Sr8Ag [I4/mmm] by PBEsol -> computed bandgap energy 0.00 eV
Ga₂Co₂Ir₂FeMn [P4̄m2], point defect Ru_Fe, 1 in every 4 substituted by PBEsol -> density of states within about 0.4 eV of the Fermi energy 0.555 states/eV per atom, spin polarization P close to the Fermi level 17.26 %, total magnetic moment per cell 35.23 μ_B, largest on-site spin moment 3.143 μ_B
rhombohedral vanadium sesquioxide, (101̄1) face, 4.0 Å thick film by BEEF-vdW -> E_vac − EF 4.46 eV; vs measured: V2O3 (R-3c): work function = 4.9 eV (photoemission spectroscopy)
Nb₂SrKO₆F [Immm] by HISS -> computed largest spacing between adjacent energy levels near the Fermi level 4.197 eV, computed energy separation between the highest filled and lowest empty states 4.197 eV
Ba2Pd4As3Bi [C222] by HISS -> density of states within about 0.4 eV of the Fermi energy 0.429 states/eV per atom
Sn2Si7C [R3m], O substituting for C, 1 in 4 by r²SCAN+SOC -> density of states within about 0.4 eV of the Fermi energy 0.101 states/eV per atom
ordered Mg₀.₂Cd₀.₈O [I4/mmm], (110) face, 9.3 Å thick film by PBEsol -> IP 4.76 eV
Pt₂Ir₃La [P6/mmm], neutral point defect Ir_Pt, cell size N_atoms = 36 by HSE06 -> density of states within about 0.4 eV of the Fermi energy 0.572 states/eV per atom
Tl₁₃Na₃K₈ [R3̄m], neutral point defect V_K (16-fold site), cell size N_atoms = 24 by r2SCAN -> mean outward relaxation of the nearest neighbours around the defect -0.054 Å, largest displacement of a host atom 0.395 Å
PbSnSe2 [Cmmm], (001) surface, 15.1 Å film by HSE06 -> electron affinity 3.58 eV
MnFe3 [P4/mmm], (110) surface, 7.8 Å film by GAM -> density of states within about 0.2 eV of the Fermi energy 1.216 states/eV per atom, spin polarization P close to the Fermi level -50.25 %, largest on-site spin moment 3.498 μ_B
rutile MoO2 [P42/mnm] by r2SCAN -> magnetic moment 0.67 μB per atom
InAl5As6 [R3], neutral As vacancy (site 3 of 4), 24-atom cell by MS0 -> largest on-site spin moment 0.077 μ_B
rubidium lanthanum tungstate [C2/m], point defect P_O (site 4 of 5), 1 in every 16 substituted by DD-RSH-CAM -> computed largest spacing between adjacent energy levels near the Fermi level 2.465 eV, computed energy separation between the highest filled and lowest empty states 2.465 eV, total magnetic moment per cell 1 μ_B
Nb3Rh [Pm-3n] by TM -> density of states within about 0.4 eV of the Fermi energy 0.900 states/eV per atom
Sn₄Ag₃AuBa₂ [C222], point defect K_Ba, 1 in every 6 substituted by r²SCAN+D3(BJ)-ATM -> density of states within about 0.4 eV of the Fermi energy 0.452 states/eV per atom